First-principles data

We ran hybrid DFT (HSE06) on Ti(CO3)2 in Pa-3 and found that its calculated smallest direct gap is 3.83 eV.
We ran hybrid DFT (HSE06) on AgCd2AlTe4 in I-42m and found that its calculated smallest direct gap is 1.77 eV, its calculated band gap in the presence of spin-orbit coupling is 1.52 eV, its D$_{calc}$ is 5.47 g/cc and its energy above the convex hull of competing phases is 0 meV atom⁻¹.
We ran hybrid DFT (HSE06) on ThRb$_{3}$F$_{7}$ in Cm and found that its calculated smallest direct gap is 8.03 eV.
When barium zinc fluoride in Cmc2$_{1}$ is calculated with hybrid DFT (HSE06), the calculated smallest direct gap is 7.11 eV.
When Al2GeSe in I-42d is calculated with hybrid DFT (HSE06), the calculated smallest direct gap is 2.01 eV, the D$_{calc}$ is 3.59 g/cc and the energy above the convex hull of competing phases is 13 meV atom⁻¹.
When Sr$_{4}$LaO$_{10}$B$_{3}$ in Cm is calculated with hybrid DFT (HSE06), the calculated smallest direct gap is 5.72 eV.
When Nd(HCO$_{2}$)(SO$_{4}$)·H$_{2}$O in P4$_{1}$ is calculated with hybrid DFT (HSE06) (remark: 4f levels left out), the calculated smallest direct gap is 6.60 eV and the calculated band gap in the presence of spin-orbit coupling is 6.56 eV.
Experimentally, AlAs (F-43m) has a smallest direct gap of 3.14 eV (zincblende, 300 K, transmission). When zinc-blende AlAs in F-43m is calculated with hybrid DFT (HSE06), the calculated smallest direct gap is 2.87 eV.
When YSb$_{3}$Se$_{6}$ in P2$_{1}$/m is calculated with hybrid DFT (HSE06), the calculated smallest direct gap is 1.07 eV.
When ZrYF$_{7}$ in P2$_{1}$ is calculated with r2SCAN0, the calculated smallest direct gap is 9.78 eV, the D$_{calc}$ is 3.77 g/cc and the energy above the convex hull of competing phases is 20 meV atom⁻¹.
We ran hybrid DFT (HSE06) on Ta$_{7}$LuO$_{19}$ in P$\bar{6}$c2 and found that its calculated smallest direct gap is 4.87 eV.
We ran hybrid DFT (HSE06) on CoCaSrN$_{2}$ in C2/m and found that its calculated smallest direct gap is 1.99 eV.
When KAuSe2 in P4/mbm is calculated with hybrid DFT (HSE06), the calculated smallest direct gap is 1.95 eV.
When ZnY$_{2}$BaO$_{5}$ in Pnma is calculated with hybrid DFT (HSE06), the calculated smallest direct gap is 4.75 eV, the calculated band gap in the presence of spin-orbit coupling is 4.75 eV, the D$_{calc}$ is 6.16 g/cc and the energy above the convex hull of competing phases is 17 meV atom⁻¹.
We ran hybrid DFT (HSE06) on La2TeS2 in P-3m1 and found that its calculated smallest direct gap is 3.05 eV.
We ran hybrid DFT (HSE06) on Ga$_{2}$Sr$_{3}$O$_{6}$ in R$\bar{3}$c and found that its calculated smallest direct gap is 4.57 eV, its D$_{calc}$ is 4.65 g/cc and its energy above the convex hull of competing phases is 20 meV atom⁻¹.
We ran hybrid DFT (HSE06) on SbPO4 in P21/m and found that its calculated smallest direct gap is 5.82 eV.
We ran hybrid DFT (HSE06) on In$_{2}$Sb$_{2}$C$_{4}$N$_{2}$H$_{16}$S$_{7}$ in C2/c and found that its calculated smallest direct gap is 3.73 eV.
We ran hybrid DFT (HSE06) on PtGeS in Pca21 and found that its calculated smallest direct gap is 2.00 eV, its calculated band gap in the presence of spin-orbit coupling is 1.45 eV, its D$_{calc}$ is 9.83 g/cc and its energy above the convex hull of competing phases is -172 meV atom⁻¹.
We ran hybrid DFT (HSE06) on CdCa$_{3}$S$_{4}$ in P$\bar{4}$3m and found that its calculated smallest direct gap is 3.70 eV.
When ZnNa$_{2}$O$_{2}$ in P2$_{1}$/c is calculated with hybrid DFT (HSE06), the calculated smallest direct gap is 3.09 eV, the D$_{calc}$ is 3.63 g/cc and the energy above the convex hull of competing phases is -3 meV atom⁻¹.
When GaScS$_{3}$ in Cmc2$_{1}$ is calculated with HSE06+D3, the calculated smallest direct gap is 2.62 eV, the D$_{calc}$ is 3.35 g/cc and the energy above the convex hull of competing phases is 16 meV atom⁻¹.
When olivine-type ScLiSiO$_{4}$ is calculated with hybrid DFT (HSE06), the calculated smallest direct gap is 6.65 eV.
When silver sesquioxide in Fdd2 is calculated with DFT (r2SCAN), the calculated smallest direct gap is 0.89 eV.
Experiment gives SiS2 (Ibam) a density of 2020 kg/m³ (298 K). We ran HSE06+D3 on CdI2-type silicon(IV) sulfide and found that its calculated smallest direct gap is 2.89 eV, its D$_{calc}$ is 2.97 g/cc and its energy above the convex hull of competing phases is 39 meV atom⁻¹.
When FeGa2O4 in Imma is calculated with hybrid DFT (HSE06), the calculated smallest direct gap is 1.20 eV.
We ran hybrid DFT (HSE06) on MgCdSe2 in P-4m2 and found that its calculated smallest direct gap is 2.50 eV and its calculated band gap in the presence of spin-orbit coupling is 2.37 eV.
We ran hybrid DFT (HSE06) on AlSr$_{3}$P$_{3}$ in Cmce and found that its calculated smallest direct gap is 1.79 eV and its calculated band gap in the presence of spin-orbit coupling is 1.79 eV.
When LaSc3Te6 in P21/m is calculated with hybrid DFT (HSE06), the calculated smallest direct gap is 0.53 eV, the calculated band gap in the presence of spin-orbit coupling is 0.35 eV, the D$_{calc}$ is 5.73 g/cc and the energy above the convex hull of competing phases is 34 meV atom⁻¹.
We ran hybrid DFT (HSE06) on caesium hexafluoroantimonate in R$\bar{3}$ and found that its calculated smallest direct gap is 7.53 eV and its calculated band gap in the presence of spin-orbit coupling is 7.43 eV.
We ran hybrid DFT (HSE06) on SrDy2O4 in Pnma (remark: 4f levels left out) and found that its calculated smallest direct gap is 5.23 eV.
We ran hybrid DFT (HSE06) on epsilon-lutetium sesquisulfide and found that its calculated smallest direct gap is 3.85 eV.